Calculated properties

* hexagonal Ru (space group P6₃/mmc), randomly distributed Ti_Ru substitutional defects, 3.1 per 100 lattice sites: LDA on PBEsol geometries DOS at E_F 0.79 states/(eV atom)
* hexagonal Pd₂Si (space group P6̄2m), isolated [21̄1̄0] nanowire with a diameter of 0.87 nm, made, 27 atoms per repeat, as Pd18Si9: PBEsol + non-self-consistent spin-orbit coupling on rescaled r2SCAN geometries (remark: partly reconstructed from the ideal cut) DOS at E_F 0.273 states/(eV atom)
* orthorhombic Si₂Ti (space group Cmcm), random distribution of interstitial oxygen, 6.1 per 100 lattice sites, begun on the site that a later DFT search found: GGA-PBEsol DOS at E_F 0.33 states/(eV atom)
* cubic Al (space group Fm3̄m), randomly distributed Ta_Al substitutional defects, 2.9 per 100 lattice sites: GGA-PBEsol DOS at E_F 0.41 states/(eV atom)
* orthorhombic NiSi (space group Pnma), randomly distributed Ru_Ni substitutional defects, 12.0 per 100 lattice sites, or 24% of the Ni sites: LDA on PBEsol geometries (remark: a cell changed shape, which a film might not allow) DOS at E_F 0.30 states/(eV atom)
* tetragonal Al₂Cu (space group I4/mcm), randomly distributed Ar_Al substitutional defects, 2.9 per 100 lattice sites, or 4% of the Al sites: LDA on PBEsol geometries (remark: many defects may have changed form on relaxing) DOS at E_F 0.33 states/(eV atom)
* cubic Ir (space group Fm3̄m), randomly distributed Mg_Ir substitutional defects, 5.8 per 100 lattice sites: LDA on PBEsol geometries DOS at E_F 0.87 states/(eV atom)
* cubic AlRu (space group Pm3̄m), randomly distributed Ti_Al substitutional defects, 11.8 per 100 lattice sites, or 24% of the Al sites: r2SCAN on PBEsol geometries DOS at E_F 0.70 states/(eV atom)
* cubic Mo (space group Im3̄m), randomly distributed Nb_Mo substitutional defects, 25.0 per 100 lattice sites: GGA-PBEsol DOS at E_F 0.51 states/(eV atom)
* orthorhombic PdSi (space group Pnma), isolated [100] nanowire with a diameter of 0.45 nm, made, 6 atoms per repeat, as Pd3Si3: r²SCAN (remark: partly reconstructed from the ideal cut) Fermi-level density of states D(E_F) after broadening (E_F lying in the energy gap) 0.0011 states/(eV atom)
* hexagonal Os (space group P6₃/mmc), unsupported (0001) film with a thickness of 0.65 nm, made, 3 atomic layers, with 7.7 Cl atoms/nm² adsorbed in an ordered layer on the top face: PBEsol on rescaled r2SCAN geometries Fermi-level DOS normalized per conductor atom 0.680 states/(eV atom)
* HfSi2 (space group Cmcm), free-standing 0.41 nm diameter [001] nanowire, 3 atoms per repeat, as HfSi2: RPBE on rescaled r2SCAN geometries (remark: functionals differ widely on its moments; another spin state competes) DOS at E_F 1.38 states/(eV atom)
* cubic Co (space group Fm3̄m), unsupported (110) film with a thickness of 1.1 nm, made, 9 atomic layers: r2SCAN on rescaled PBEsol geometries (remark: a lower magnetic state may have been missed) DOS at E_F 0.813 states/(eV atom)
* tetragonal NbP (space group I4₁md), isolated [100] nanowire with a diameter of 1.71 nm, made, 48 atoms per repeat, as Nb24P24: RPBE on rescaled r2SCAN geometries DOS at E_F 0.561 states/(eV atom)
* CoSi2 (space group Fm-3m), randomly placed interstitial C atoms, 2.9 per 100 lattice sites, begun on the site that a learned potential chose: GGA-PBEsol (remark: the interstitials may not be on their most stable site; not fully relaxed) DOS at E_F 0.26 states/(eV atom)
* tetragonal Pt₂Si (space group I4/mmm), unsupported (112) film with a thickness of 1.43 nm, made, 7 atomic layers: PBEsol + non-self-consistent spin-orbit coupling on rescaled r2SCAN geometries DOS at E_F 0.356 states/(eV atom)